With PBE, we obtain for a two-dimensional crystal of HfZrTiSe₆ (+2.4% in-plane biaxial strain) a calculated band gap of 0.31 eV.

Calculations on ScAlO₃ (No. 155) with PW91 yield a calculated band gap of 4.44 eV.